* lutetium-doped HfO<sub>2</sub>, antipolar orthorhombic phase (Pbca), 12.5% of cation sites doped, 3.12% of oxygen sites vacant as compensation, unstressed, disorder represented by a single Hf<sub>28</sub>Lu<sub>4</sub>O<sub>62</sub> quasirandom cell: PBEsol (remark: not checked against measurements) pseudocubic lattice parameter, shortest axis 5.028 angstrom, intermediate pseudocubic lattice constant 5.094 angstrom, longest pseudocubic lattice parameter 5.230 angstrom
* OsAl [Pm-3m, cubic], interstitial nitrogen, N<sub>2</sub> partial pressure of 1 bar, provided no compound precipitates: r2SCAN+rVV10 on rescaled r2SCAN geometries (remark: not checked against measurements) log₁₀ solubility of N (N/host atomic ratio) at 100 °C -16.6, log₁₀ solubility of N (N/host atomic ratio) at 400 °C -11.2, log₁₀ solubility of N (N/host atomic ratio) at 800 °C -8.6
* bare W(110), reaction MoCl5 → MoCl4* + Cl* at a full inhibitor layer of pentanenitrile (bound by BuCN → C5H8N* + ½ H2; 2.7 per nm²), 1.48 nm² cell, gas at 10 Pa: transition-state theory on rev-vdW-DF2//r2SCAN+rVV10 (remark: not checked against measurements; an unconfirmed saddle; the inhibitors move aside, over an unknown barrier; the product can fall back, so it assumes a further step that takes 1 s; with estimated vibrations) log10 of the net rate per site in s⁻¹ at 250 °C, ignoring competing reactions 2.4, log10 of the net rate per site in s⁻¹ at 400 °C, ignoring competing reactions -1.1, log10 of the net rate per site in s⁻¹ at 550 °C, ignoring competing reactions -3.4
* NbF<sub>3</sub> + O⁻ channel of DEA to gaseous NbOF<sub>3</sub>: PBE0-D3(BJ)//ωB97X-D3(BJ) (remark: not checked against measurements; a ground state's spin is unsure) thermochemical threshold E<sub>th</sub>(0 K) 6.19 eV
* m-zirconia, cobalt substituting for zirconium, total spin moment of 5 μB in the 0 charge state and 4 μB in the -1 charge state: HISS (remark: from an extrapolated curve; such barriers missed their lab check, and real ones can be far lower) classical barrier for electron capture at charge state 0 (configuration-coordinate diagram) 2.42 eV
* gas-phase reaction PH2(OiPr) → PH2(OH) + propene: ωB97M(2)//PBE0-D3(BJ) (remark: not checked against measurements) H<sub>TS</sub> − H<sub>reactants</sub> at 298 K, single step 248.1 kJ mol⁻¹
* HCOO overlayer on Mo(321), surface cell area 1.11 nm²: r2SCAN+rVV10//rev-vdW-DF2 (remark: a forced packing, past saturation) coverage-dependent average formation energy per adsorbate, θ = 12.6 nm⁻², relative to H<sub>2</sub>O, CH<sub>4</sub> and H<sub>2</sub> in the gas phase 1.05 eV
* sapphire (alumina), phosphorus substituting for aluminum, total spin moment of 1 μB in the -1 charge state and 0 μB in the -2 charge state: HSE06 + one-dimensional multiphonon theory (remark: such values missed their lab check badly, and real capture can be far faster) σ<sub>n</sub>(T = 300 K) for direct multiphonon capture of an electron at a defect of charge -1 3.9e-18 cm², σ<sub>n</sub>(T = 150 K) for direct multiphonon capture of an electron at a defect of charge -1 1e-18 cm², σ<sub>n</sub>(T = 450 K) for direct multiphonon capture of an electron at a defect of charge -1 7e-18 cm², nonradiative electron capture coefficient at 300 K, direct multiphonon emission, for a center initially in charge state -1 7.3e-11 cm³/s, apparent activation energy for thermally activated electron capture, from σ<sub>n</sub>(T) near 300 K, capture at charge -1 0.04 eV
* gaseous Co(allyl)⁺, doublet, cation of: (allyl)cobalt: B2GP-PLYP-D3(BJ)//ωB97X-D3(BJ) quartet-state electronic energy with respect to the doublet state 0.30 eV
* gaseous Cu(NH3), name: amminecopper: ωB97M-V without VV10//ωB97X-D3(BJ) (remark: not checked against measurements) mean static electronic polarizability volume α′ 12.0 Å3
* polar orthorhombic (Pca21) ZrO2 with Ce on 6.25% of the cation sites, (111) film at -2% biaxial strain, one quasi-random Zr30Ce2O64 cell: r2SCAN+rVV10 (remark: not checked against measurements) average clamped static dielectric constant 25.4, κ along the surface normal of the film (static, fixed strain) 26.6, mean electronic dielectric constant 5.19, ε<sub>a</sub> at fixed strain (static, long axis) 21.4, clamped static relative permittivity along b 26.2, ε<sub>c</sub> at fixed strain (static, polar axis) 28.7
* TaF<sub>2</sub>* → TaF* + F* on the Al-terminated Al<sub>3</sub>Ta(110) surface: r2SCAN+rVV10//rev-vdW-DF2 (remark: this method puts whole depositions too far uphill) reaction energy with each species adsorbed separately 0.25 eV
* [MnCl(OH)(H<sub>2</sub>O)<sub>4</sub>] in water, octahedral sextet, five unpaired electrons: ωB97M-V/SMD//B3LYP-D4 with no outer waters (remark: a structure keeps a stray imaginary mode) highest occupied molecular orbital (HOMO) energy -8.475 eV, E<sub>LUMO</sub> (possibly a diffuse state) 0.474 eV, continuum-model energy of solvation -155.5 kJ mol⁻¹, dipole magnitude 12.58 D
* Cl_Si defect 3.0 Å beneath the Co/Si-terminated (100) surface of CoSi: rev-vdW-DF2 Cl z-coordinate relative to the top atoms of the clean slab (positive towards vacuum) -2.68 angstrom, Cl displacement from the ideal lattice site 0.35 angstrom, Cl–Co NN distance 2.14 angstrom, Bader net atomic charge Q(Cl) -0.51 e, largest atomic displacement in the host lattice 0.47 angstrom
* gas-phase dissociation IrCp(CO)(SMe2)⁺ → IrCp(CO)⁺ + Me2S: ωB97M-V//ωB97X-D3(BJ) (remark: not checked against measurements) 0 K dissociation energy 2.71 eV
* tantalum [Im-3m, cubic], stretched along [111] with all other stress components relaxed to a constant 4 GPa hydrostatic pressure, stress and strain in excess of their hydrostatic values: r2SCAN (remark: the structure may change to another form before the highest stress) volume strain ε<sub>V</sub> in tension at ε = 9.4% 2.5 %, volume strain ε<sub>V</sub> in tension at ε = 10% 2.6 %, volume strain ε<sub>V</sub> in tension at ε = 12.5% 3.3 %, volume strain ε<sub>V</sub> in tension at ε = 15% 4.3 %, volume strain ε<sub>V</sub> in tension at ε = 17.5% 5.4 %, volume strain ε<sub>V</sub> in tension at ε = 20% 6.5 %
* dissociative ionization of gaseous ZrCl<sub>2</sub>(OH) to ZrCl<sub>2</sub>⁺ + OH + 2e⁻ by electron impact: B2GP-PLYP-D3(BJ)//ωB97X-D3(BJ) (remark: not checked against measurements) thermochemical threshold E<sub>th</sub>(0 K) 12.95 eV
* bare Ru(0001), methoxo(methyl)bis(methylcyclopentadienyl)hafnium adsorbed on a full inhibitor layer of butanethiol (bound by BuSH → C4H9S* + ½ H2; 5.7 per nm²), less one molecule per cell,, 1.57 nm² cell: transition-state theory on optB88-vdW//r2SCAN+rVV10 (remark: not checked against measurements; with estimated vibrations) Arrhenius parameter E<sub>a</sub> of molecular desorption at 250 °C 0.90 eV, log10(k<sub>des</sub>/s⁻¹) for molecular desorption at 150 °C 8.1, log10(k<sub>des</sub>/s⁻¹) for molecular desorption at 250 °C 10.1, log10(k<sub>des</sub>/s⁻¹) for molecular desorption at 350 °C 11.5
* a-SiO<sub>2</sub> (4.1 OH/nm²), reaction Mo(CO)6 → Mo(CO)5* + CO at a full inhibitor layer of butanoic acid (bound by nPrCOOH + OH* → C4H7O2* + H2O; 3.4 per nm²), less one molecule per cell,, 1.45 nm² supercell: HSE06-D3(BJ)//r2SCAN+rVV10 (remark: not checked against measurements; one patch of a glass that a learned potential made; the slab has a lower form) saddle-point energy relative to the isolated reactants 0.59 eV, ΔE‡ (from the adsorbed state) 1.35 eV, transition-state destabilization by the inhibitor (positive if raised), inhibited minus uninhibited surface at their respective best sites 0.34 eV, ΔE, separated reactants → adsorbed products -0.07 eV, reaction energy from the separated reactants to the separated products 0.07 eV
* scandium-doped wurtzite GaN, 16.7% of cation sites, column-ordered along the c direction, mechanically free, Ga<sub>40</sub>Sc<sub>8</sub>N<sub>48</sub> cell, homogeneous polarity inversion along the layered hexagonal pathway: r2SCAN (remark: not checked against measurements) transition-state energy for polarization switching, relative to the initial polar state 353.6 meV per formula unit, energy of the polarization-reversed state with respect to the starting state, for a fixed dopant arrangement 0.0 meV per formula unit
* polar o-Hf<sub>0.5</sub>Zr<sub>0.5</sub>O<sub>2</sub> with 3.12% of the cations replaced by Sr and 1.56% of the O sites left vacant as compensation, (111) thin film under +1% biaxial strain, one quasirandom Zr<sub>16</sub>Hf<sub>15</sub>SrO<sub>63</sub> supercell: r2SCAN (remark: not checked against measurements) a-axis lattice constant 5.299 angstrom, lattice constant b 5.080 angstrom, c lattice parameter 5.118 angstrom
* polar o-ZrO<sub>2</sub> with 3.12% of the cations replaced by Ca and 1.56% of the O sites left vacant as compensation, (001) thin film, in-plane biaxial strain +1%, one Zr<sub>31</sub>CaO<sub>63</sub> quasirandom supercell, homogeneous ferroelectric switching with the path passing through the tetragonal polymorph: LDA (remark: not checked against measurements) transition-state energy for polarization switching, relative to the initial polar state 30.9 meV per formula unit, energy of the polarization-reversed state with respect to the starting state, for a fixed dopant arrangement 11.6 meV per formula unit, spontaneous polarization P<sub>s</sub> (half the switched charge along c) 48.6 μC/cm²
* Si(CH<sub>3</sub>)<sub>2</sub>(CHCH<sub>2</sub>) adsorbate on the aluminum-terminated (001) face of θ-CuAl<sub>2</sub>: rev-vdW-DF2 (remark: this method missed its lab check) formation energy relative to CH<sub>4</sub>(g), SiH<sub>4</sub>(g) and H<sub>2</sub>(g) 1.62 eV
* anatase titanium dioxide [I4<sub>1</sub>/amd, tetragonal], interstitial sodium: HSE06 (remark: a lower state may be missing; this method missed its lab check) maximum stable charge state, q<sub>max</sub> 1 e, lowest stable defect charge state 0.00 e